With r2SCAN, we obtain for Re on Sn's site in rutile SnO2 [P42/mnm] (net spin 2 μB at charge +1 and 3 μB at charge 0) (remark: one charge would lose its carrier to a band; such energies were too low in their lab check) a vertical photoionization energy (electron release from charge 0) of 0.72 eV and a vertical emission energy if radiative (hole capture at charge 0) of 1.06 eV.

With HISS, we obtain for an O-for-N substitution neighboring interstitial H (O_N–H_i) in beta-silicon nitride (N site type: 3 × Si at mean 1.73 Å, spin polarization 1 μB at q = -1 and 0 μB at q = -2, metastable minimum used for q = -2) (remark: one charge is never the lowest (negative U); a lower electronic state was found; the pair isn't bound at some charges; such values missed their lab check) a vertical photoionization energy (electron release from charge -2) of 2.78 eV and a vertical emission energy if radiative (hole capture at charge -2) of 3.84 eV.

With DD-r²SCAN, we obtain for an As-for-N substitution neighboring a vacant N site (AsN–VN) in wurtzite gallium(III) nitride (total spin moment of 1 μB in the 0 charge state and 0 μB in the -1 charge state) (remark: such values missed their lab check) a vertical photoionization energy (electron release from charge -1) of 1.34 eV and a vertical emission energy if radiative (hole capture at charge -1) of 2.35 eV.

With DD-r²SCAN, we obtain for a Zn-for-Ga substitution neighboring a vacant As site (ZnGa–VAs) in zinc-blende gallium(III) arsenide [#216] (total magnetic moment 0 μB for q = 0 and 1 μB for q = -1, metastable configuration at q = 0) (remark: one charge is never the lowest (negative U); such values missed their lab check) a vertical photoionization energy (electron release from charge -1) of 0.69 eV and a vertical emission energy if radiative (hole capture at charge -1) of 0.66 eV.

With r2SCAN, we obtain for a Sn-for-Y substitution (SnY) in cubic yttrium(III) oxide [#206] (6-fold O-coordinated Y site, mean distance 2.28 Å, total magnetic moment 0 μB for q = +1 and 1 μB for q = 0) (remark: one charge is never the lowest (negative U); such energies were too low in their lab check) a vertical photoionization energy (electron release from charge 0) of 2.37 eV.

Calculations on a vacant C site (VC) in 3C-silicon carbide [#216] (total spin moment of 1 μB in the +1 charge state and 0 μB in the 0 charge state) with r2SCAN (remark: such energies were too low in their lab check) yield a vertical photoionization energy (electron release from charge 0) of 0.87 eV and a vertical emission energy if radiative (hole capture at charge 0) of 0.85 eV.

Calculations on Ba on Zr's site in monoclinic ZrO2 [P21/c] (net spin 2 μB at charge +2 and 1 μB at charge +1) with HISS (remark: the same atoms are lower as another defect; the host also self-traps holes; such values missed their lab check) yield a vertical photoionization energy (hole release from charge +2) of 2.62 eV.

Calculations on interstitial Al in alpha-Al2O3 [R-3c] (net spin 1 μB at charge 0 and 0 μB at charge -1, in a metastable form at charge -1) with r2SCAN (remark: such energies were too low in their lab check) yield a vertical photoionization energy (electron release from charge -1) of 1.82 eV and a vertical emission energy if radiative (hole capture at charge -1) of 5.33 eV.

With HISS, we obtain for a Cd-for-In substitution (CdIn) in c-indium sesquioxide (6-fold O-coordinated In site, mean distance 2.19 Å, total magnetic moment 2 μB for q = +1 and 1 μB for q = 0) (remark: the same atoms are lower as another defect; the host also self-traps holes; such values missed their lab check) a vertical photoionization energy (hole release from charge +1) of 2.08 eV.

Calculations on a Fe-for-Hf substitution (FeHf) in ordered Hf0.5Zr0.5O2 [#7] (total magnetic moment 4 μB for q = +2 and 5 μB for q = +1, metastable configuration at q = +1) with HISS (remark: the same atoms are lower as another defect; a lower electronic state was found; the host also self-traps holes; such values missed their lab check) yield a vertical photoionization energy (hole release from charge +2) of 2.13 eV.

With HSE06, we obtain for C on Si's site next to interstitial Cl in diamond cubic Si [Fd-3m] (net spin 1 μB at charge 0 and 0 μB at charge -1, in a metastable form at charge -1) (remark: one charge would lose its carrier to a band; such energies were too low in their lab check) a vertical photoionization energy (electron release from charge -1) of 0.07 eV and a vertical emission energy if radiative (hole capture at charge -1) of 1.08 eV.

Calculations on an Al-vacancy complex (AlC–VC) in cubic diamond (carbon) (total spin moment of 2 μB in the -1 charge state and 1 μB in the -2 charge state) with r2SCAN (remark: such energies were too low in their lab check) yield a vertical photoionization energy (electron release from charge -2) of 1.98 eV and a vertical emission energy if radiative (hole capture at charge -2) of 2.38 eV.

Calculations on Ba on Hf's site next to a vacancy of O in monoclinic HfO2 [P21/c] (on the O site with 3 Hf neighbours at a mean 2.08 Å, net spin 0 μB at charge 0 and 1 μB at charge -1) with DD-r²SCAN (remark: such values missed their lab check) yield a vertical photoionization energy (electron release from charge -1) of 2.81 eV.

Calculations on a Mn-for-Ti substitution (MnTi) in rutile titania [#136] (total spin moment of 4 μB in the +1 charge state and 3 μB in the 0 charge state) with HSE06 (remark: the same atoms are lower as another defect; depends on the cell's size; the host also self-traps holes; such energies were too low in their lab check) yield a vertical photoionization energy (hole release from charge +1) of 1.46 eV.

With r2SCAN, we obtain for a B-for-Si substitution neighboring a P-for-Si substitution (BSi–PSi) in α-quartz silicon dioxide (total magnetic moment 1 μB for q = -1 and 0 μB for q = -2, metastable configuration at q = -2) (remark: one charge is never the lowest (negative U); the pair isn't bound at some charges; such energies were too low in their lab check) a vertical photoionization energy (electron release from charge -2) of 3.20 eV and a vertical emission energy if radiative (hole capture at charge -2) of 3.40 eV.

With HISS, we obtain for a Br-for-O substitution (BrO) in beta-gallia [#12] (3-fold Ga-coordinated O site, mean distance 1.91 Å, total magnetic moment 0 μB for q = +3 and 1 μB for q = +2) (remark: one charge is never the lowest (negative U); the host also self-traps holes; such values missed their lab check) a vertical photoionization energy (hole release from charge +3) of 4.13 eV.